Calculated properties

When monoclinic Al3As3Ga2Sb2 (Cm) is calculated with GGA-PBEsol, the mean atomic volume is 25 A^3/atom.

When Zn4CuSi (P4/mmm) is calculated with HISS, the mean atomic volume is 16 A^3/atom.

When orthorhombic N5Nb2Ta (Cmc21) is calculated with r2SCAN+SOC, the mean atomic volume is 13 A^3/atom.

When rhombohedral AlN4Sc2Y (R-3m) is calculated with GGA-PBEsol, the mean atomic volume is 11 A^3/atom.

When orthorhombic CHfN2Ti2 (Imm2) is calculated with HSE03, the mean atomic volume is 10 A^3/atom.

We ran GGA-PBEsol on orthorhombic BaN3Tc (Cmcm) and found that its mean atomic volume is 16 A^3/atom.

When orthorhombic Co2NbSi2 (Fmmm) is calculated with r²SCAN, the mean atomic volume is 13 A^3/atom.

We ran HSE on tetragonal Al2Sc2Zr (I4/mmm) and found that its mean atomic volume is 21 A^3/atom.

When Pd2In3 (P-3m1) (-1.6% biaxial strain in the (0001) plane) is calculated with optB86b-vdW, the mean atomic volume is 20 A^3/atom.

When tetragonal Nb3Sc4Si4V (I-42m) is calculated with MACE-MPA-0 (machine-learned potential), the mean atomic volume is 18 A^3/atom.

When hexagonal Al2Hf6Pt (P-62m) (ε_biax = -2% in the (11-20) plane) is calculated with HISS, the mean atomic volume is 20 A^3/atom.

When tetragonal BaIn2Sb (P4mm) is calculated with GGA-PBEsol, the mean atomic volume is 32 A^3/atom.

We ran MS2 on AlBP2 (P-4m2) (+1% biaxial strain in the (001) plane) and found that its mean atomic volume is 16 A^3/atom.

When rhombohedral IrPt (R-3m) is calculated with SCAN, the mean atomic volume is 14 A^3/atom.

We ran vdW-DF3-opt2 on RuIr3 (Cmmm) and found that its mean atomic volume is 14 A^3/atom.

When tetragonal CuPd5 (P4/mmm) is calculated with HSE, the mean atomic volume is 14 A^3/atom.